DFT results

PET-OMat-S (machine-learned potential) gives Cr substituting for Ti in TiCu2Al in Fm-3m (1 in 8) a substitution energy of 1.3 eV.